Formula; Space group; Functional; Result
PbBiVO5; C2/m; r2SCAN, of the electrons alone, at long wavelengths; "index of refraction (n) 2.278; n_max − n_min 0.121"
KLi2In2As3; P-4m2; DFT (r2SCAN); computed VBM–CBM gap 0.69 eV
RhTeBr; P4_2/mmc; DFT (r2SCAN); net spin moment 0.00 Bohr magnetons per atom
BaCu2Ga; P63/mmc; r2SCAN+rVV10; net spin moment 0.00 Bohr magnetons per atom
Ti3SnO; Pm-3m; DFT (r2SCAN); "maximum local magnetic moment 0.64 μB; spontaneous magnetization 0.52 T; absolute spin polarisation at the Fermi level 9 %; ferromagnetic stabilization energy relative to the lowest competing magnetic order 10 meV per magnetic atom"
SrLaScO4; Cmc2_1; DFT (r2SCAN); computed smallest direct gap 4.23 eV
CaMg5Sb2As2; P-3m1; r2SCAN+rVV10; electron band mass 0.37 mₑ
Sr3N; P6_3/mcm; DFT (r2SCAN); "√⟨v_F²⟩ 4.29 10⁵ m/s; ratio of the largest to the intermediate plasma frequency (r2SCAN) 1.2"